According to r2SCAN, a neutral Y-on-Sb antisite (Y_Sb) in monoclinic K₂YSbTe₄ in P2/m (relative to the pure elements, supercell of 32 atoms) has a formation energy of -4.29 eV.